According to r2SCAN+rVV10, amorphous Zn–W–Sn–O (27.6 at.% Zn, 7.6 at.% W, 4.8 at.% Sn and 60 at.% O) (remark: a learned potential made the glass) has a Cahill-Pohl minimum thermal conductivity at 300 K of 0.85 W/(m·K), a Cahill-Pohl minimum thermal conductivity at high temperature of 0.93 W/(m·K), a speed of sound (longitudinal) of 4.52 km s⁻¹ and a v_T of 2.26 km s⁻¹.